Calculated properties

formula; case; theory; remark; net GPC (Rh, 200 °C) [atoms/nm²]
thermal atomic layer deposition of Rh on Rh(211) using [RhCl(PF3)2]2, O3 and H2, pulsed in that order; doses: 10 Pa for 2 s then 100 Pa for 10 s then 100 Pa for 10 s, with 5 s purges; a mean-field microkinetic model on optB88-vdW//rev-vdW-DF2 (worse than guessing on published processes); "this model missed its lab check; every site acts as a step edge in the model; self-limited growth"; 4.8